First-principles data

Q: What does PBEsol on r2SCAN geometries give for Mg_W substitutional defect in amorphous W$_{36}$Si$_{14}$N$_{50}$ (averaged over sites) (remark: not checked against measurements; a learned potential made the glass; the glass settled further at some sites; sites were chosen for an easy hop of the host's atom)?
A: The barrier to jump into a neighbouring W vacancy is 0.85 eV.

Q: What does PBEsol on r2SCAN geometries give for Pd_W substitutional defect in amorphous W$_{50}$Si$_{20}$N$_{30}$ (averaged over sites) (remark: not checked against measurements; a learned potential made the glass; only 2 sites gave a value; sites were chosen for an easy hop of the host's atom)?
A: The barrier to jump into a neighbouring W vacancy is 0.58 eV.

Task: estimate the r2SCAN result for B_W substitutional defect in amorphous WSi$_{2}$ (averaged over sites) (remark: not checked against measurements; a learned potential made the glass; sites were chosen for an easy hop of the host's atom).
Answer: barrier to jump into a neighbouring W vacancy 1.09 eV

Task: estimate the PBEsol on r2SCAN geometries result for Mg_W substitutional defect in amorphous W$_{50}$Si$_{20}$N$_{30}$ (averaged over sites) (remark: not checked against measurements; a learned potential made the glass; other atoms move most in some hops; some hops end in hardly any well; sites were chosen for an easy hop of the host's atom).
Answer: barrier to jump into a neighbouring W vacancy 0.34 eV

Q: What does r2SCAN give for Y on W's site in amorphous W50Si20N30 (mean over sites) (remark: not checked against measurements; a learned potential made the glass; some hops end in hardly any well; only 2 sites gave a value; sites were chosen for an easy hop of the host's atom)?
A: The barrier to jump into a neighbouring W vacancy is 1.07 eV.